Computed values

Formula	Symmetry	Case	Functional	Remark	Result
alpha-As$_2$Te$_3$	C2/m	Ag incorporated on the As sublattice ($\mathrm{Ag_{As}}$), at the 4i position with 6 Te nearest neighbours at 2.87 Å on average	HSE	this charge state isn't settled	distance from the Ag atom to its nearest neighbour, Te (charge +1) 2.66 Å; displacement of the Ag atom from the lattice site (charge +1) 0.11 Å; distance from the Ag atom to its nearest neighbour, Te (charge -2) 2.79 Å; displacement of the Ag atom from the lattice site (charge -2) 0.18 Å
zinc-blende CdTe	-	Ag interstitial defect ($\mathrm{Ag_{i}}$)	HSE	-	distance from the Ag atom to its nearest neighbour, Te (charge +1) 2.87 Å